Calculated properties

When a surface Mo atom (bonded to O and 10 Mo, and to O and Mo of the adsorbate; 1.3 Å below the adsorbate-free surface's top heavy atom) beside intact adsorbed MoO2Cl2 on p(2×1)-O/Mo(110) (0.5 ML, threefold hollow) (θ = 0.89 nm⁻²) is calculated with PBEsol ΔSCF on r2SCAN+rVV10 geometries (remark: its lab check passed, but had no case like this; partly dissociated, with a bond stretched by over 18%), the core-level Mo 3d5/2 binding energy (from the Fermi level, calibrated to one measured line) is 227.91 eV and the core-level Mo 3d5/2 binding-energy shift (relative to the substrate's own line) is 0.01 eV.